Computed values

With r2SCAN+rVV10, we obtain for a single Mo adatom on Cu(100) with 0.25 ML Au substituted into the top layer (remark: the added element's arrangement is assumed) a d_TS(ad–Cu), shortest, lowest-barrier hop of 2.42 Å, a saddle-point height over the outermost atom of the clean surface, lowest-energy hopping path of 1.86 Å, a Bader charge at the saddle point of the lowest-barrier hop of 0.48 e and an abs(μ_spin) on the adatom (Hirshfeld, easiest-hop saddle) of 4.36 Bohr magnetons.